crystal & space group & system & theory & remark & result \\
\hline
α-cristobalite SiO2(101) with 4.9 single silanols per nm² & - & band of the Si-O stretch of OH bonded to Hf and Si (one mode per cell) at the reacting site after the step Hf-O-H* + ZnEt2 → Hf-O-ZnEt* + C2H6 (earlier: HfCl4 binds at O-H and loses Cl as HCl, then H2O replaces the grafted group's Cl with OH, releasing HCl (three times)), 1.6 nm² cell & DFT (PBEsol) & such values missed their lab check in r2SCAN+rVV10; another conformer than in r2SCAN+rVV10; the product may have lower forms & harmonic frequency ω 824 cm⁻¹ \\
3C-SiC & - & $\mathrm{H_{i}}$–$\mathrm{H_{i}}$, 3C polytype, charge 0, Cs symmetry, local vibrational mode: the 4th highest of 5, a bend or wag of H across its bond to Si & DFT (r2SCAN) & - & harmonic frequency ω 1395 cm⁻¹; harmonic vibrational frequency of the doubly deuterated defect (both H → D) 1037 cm⁻¹ \\
monoclinic ZrO$_2$ & - & $\mathrm{La_{Zr}}$–$\mathrm{C_{O}}$, charge +3, at a 3-fold site of O, C1 symmetry, local vibrational mode: the 2nd highest of 3, an asymmetric O-C-O stretch & RPBE at r²SCAN's lattice & its lab check passed, but had no case like this; the structure may be metastable in r2SCAN & harmonic frequency ω 1178 cm⁻¹ \\
amorphous InGaZnO4 with 6.9 OH per nm² & - & band of the bend of OH bonded to Si (one mode per cell) at the reacting site after the step O-SiH3* + H2O → O-SiH2(OH)* + H2 (earlier: SiH3(NiPr2) binds at O-H and loses NiPr2 as HNiPr2), 1.2 nm² cell & DFT (PBEsol) & such values missed their lab check in r2SCAN+rVV10; one small patch, and a learned potential made the glass; the product may have lower forms & harmonic frequency ω 1242 cm⁻¹ \\
cubic BAs & F-43m & C on As's site next to a vacancy of B, charge -1, C3v symmetry, local vibrational mode: the 2nd highest of 5, mostly of atoms other than the defect's C, 2-fold degenerate, in a phonon gap & PBEsol at r²SCAN's lattice & its lab check passed, but had no case like this; the ground state's spin is unsure; another spin is lower in r2SCAN & harmonic mode frequency ω (64-site supercell, Brillouin zone sampled at one point) 543 cm⁻¹ \\
hydroxylated α-Al2O3(0001), with 15.3 bridging OH per nm² & - & band of the antisymmetric C-H stretch of CH2 bonded to two C (one mode per cell) at the reacting site after the step Ru(chd)(CO)3 → Ru(chd)(CO)2* + CO (chd = 1,3-cyclohexadiene), 1.4 nm² cell & rev-vdW-DF2 & such values missed their lab check in r2SCAN+rVV10; the product may have lower forms & harmonic frequency ω 2978 cm⁻¹ \\
bare (110)-oriented Mo & - & band of the C-H stretch of CH3 bonded to C (the lower in wavenumber of 2 such; one mode per cell) at the reacting site before the step Et* + H* → C2H6 (earlier: C2H6 dissociates at a bond to H), 1.1 nm² cell & DFT (PBEsol) & such values missed their lab check in r2SCAN+rVV10 & harmonic frequency ω 2148 cm⁻¹ \\
AlAs & - & $\mathrm{H_{i}}$–$\mathrm{C_{As}}$, charge 0, C3v symmetry, local vibrational mode: the 2nd highest of 9, 2-fold degenerate & PBEsol at r²SCAN's lattice & - & harmonic mode frequency ω (64-site supercell, Brillouin zone sampled at one point) 677 cm⁻¹ \\